DFT results

Compound & Symmetry & Theory & C_abs/V of a small sphere in water (400–700 nm) [μm²/μm³] & C_abs/V of a small sphere in water (700–1350 nm) [μm²/μm³] \\
\hline
tetragonal Ti8Pd3Ag & P4/mmm & r2SCAN & 15 & 3.9 \\
Nb4Re & R-3m & r2SCAN & 11 & 3.9 \\
tetragonal Au5InGe & P4/mmm & r2SCAN & 19 & 3.1 \\
NiCo2Se6 & C2/m & r2SCAN+rVV10 & 16 & 5.7 \\
tetragonal Ti3Ag & P4/nmm & r2SCAN & 16 & 4.2 \\
Zr5RhZn4 & P4/mmm & r2SCAN & 15 & 4.6 \\
CaCuZn & C2/m & r2SCAN & 24 & 4.8 \\
orthorhombic HoNiAl2 & Cmcm & r2SCAN & 17 & 4.7 \\